formula  system  functional  remark  adsorption energy of the reactant before it reacts (negative values mean binding) [eV]  reaction energy after desorption of the gaseous product, relative to the separated reactants [eV]  energy of reaction from isolated reactants to isolated products, at the best site identified [eV]  reaction energy from separated reactants to adsorbed products, before desorption [eV]
α-cristobalite SiO2(101) with 4.9 single silanols per nm²  reaction O-Co(C5H5)* + NH3 → O-Co(NH2)* + CpH (co-reactant's ligand exchange; following O-H* + CoCp2 → O-Co(C5H5)* + CpH; the grafted Co is bonded to one O and one OH of the surface), 1.63 nm² cell  r2SCAN+rVV10  not checked against measurements; its electronic state is in doubt; the reference surface isn't in its lowest form  -1.42  1.14  0.68  -0.10